Computed values

formula & space group & case & theory & remark & result & observed \\
\hline
SrHgO2 & R-3m & neutral Sr vacancy, 28-atom cell & DFT (r2SCAN) & - & total magnetization of the cell 2 μB; largest local spin magnetic moment μ$_{spin}$ 0.175 μB & - \\
Na$_{5}$RbAs$_{2}$ & Immm & - & MACE-MPA-0 (machine-learned potential) & without LO-TO splitting & highest Γ-point phonon frequency 242 cm⁻¹ & - \\
W$_{2}$NbTa & P4/mmm & Hf$_\text{Ta}$ center, 1 out of 8 & DFT (r2SCAN) & - & cell parameter a 3.230 Å; cell parameter along the c axis 6.473 Å; ⟨d$_{NN}$⟩ (dopant site, 8-fold coordination) 2.833 Å; relative change in mean atomic volume 0.489 % & - \\
FeAs4 & C2/m & - & SevenNet-l3i5 (machine-learned potential) & without LO-TO splitting & highest Γ-point phonon frequency 308 cm⁻¹ & - \\
Mo$_{4}$VSi$_{3}$ & I4/mcm & (101) facet, slab thickness = 10.7 Å & DFT (PBEsol) & - & specific surface energy 2.71 J m-2 & - \\
Y$_{4}$SnC$_{2}$Bi & P$\bar{6}$m2 & (11$\bar{2}$0) facet, slab thickness = 9.0 Å & DFT (PBEsol) & - & calculated energy gap 0.00 eV & - \\
Rh$_{2}$MoTi$_{3}$ & P4/mmm & (110) facet, slab thickness = 4.4 Å & DFT (PBEsol) & - & specific surface energy 2.31 J m-2 & - \\
AuTa$_{4}$SiC$_{2}$ & P$\bar{6}$m2 & (11$\bar{2}$0) facet, slab thickness = 6.3 Å & SOGGA & doubtful: it includes the strain energy of another functional's geometry & specific surface energy 2.91 J m-2 & - \\
ScZrSnC & P-6m2 & (11-20) surface, 6.7 Å film & r2SCAN+D3(BJ)-ATM & - & specific surface energy 2.00 J m-2 & - \\
Heusler-type trimanganese silicide & - & - & r2SCAN+rVV10 & doubtful: the run may have ended in a false, metastable or unconverged electronic or spin state & mean density of states in a window of roughly ±0.4 eV centred on E$_{F}$ 0.600 states/eV per atom; spin polarization P close to the Fermi level -42.04 %; largest local spin magnetic moment μ$_{spin}$ 1.647 μB & ordered moment = 0.2 μB (Heusler type, for Mn, Mn II site, approximate) \\
NaBa3TaO6 & R-3c & Ge substituting for Ta, 1 in 4 & DFT (r2SCAN) & - & cell parameter a 10.25 Å; cell parameter along the c axis 11.91 Å; ⟨d$_{NN}$⟩ (dopant site, 6-fold coordination) 1.946 Å; relative change in mean atomic volume -1.101 % & - \\
Ba2Zr3O8 & C2/m & Hf substituting for Zr (site 1 of 2), 1 in 6 & hybrid DFT (HSE06) & - & calculated widest band gap in the vicinity of the Fermi level 5.536 eV; calculated HOMO-LUMO energy gap ΔE$_{HL}$ 5.536 eV & - \\